Simulation summary

With LDA, we obtain for Y substituting for Ta in rock-salt TaC (Fm-3m) (1 in 16) (remark: doubtful: it includes the strain energy of another functional's geometry) a substitutional energy of 0.9 eV. Calculations on a (100) surface slab of Nb$_2$ZrC$_2$ (about 10 Å thick (on the ordered crystal's own axes), with Si for the outermost C) with GGA-PBEsol yield an electronic density of states near the Fermi level (within about 0.2 eV) of 0.641 states/eV per atom. With GGA-PBEsol, we obtain for V$_2$NiO$_6$(001) (C2/c, No. 15) (8.0 Å film) a magnetic moment per atom of 0.2 Bohr magnetons per atom. Calculations on neutral O in an interstitial position in RhKTe$_2$ (R-3m, No. 166) (28-atom cell, from the pure elements) with WC (remark: doubtful: it includes the strain energy of another functional's geometry) yield an E$_f$ of -2.0 eV.